Al₂MnSi (space group P4₂/mnm, No. 136) | DFT (r2SCAN) | bulk modulus 131 GPa
NbWNi6 (space group Pmm2) | DFT (r2SCAN) | bulk modulus 251 GPa